SOGGA run on Li2MgCoN2 (space group R3m) (remark: not the ground state) finished: density of states within about 0.4 eV of the Fermi level = 0.442 states/eV per atom, spin polarisation near the Fermi level = -22.02 %, largest spin moment on one atom = 1.730 μB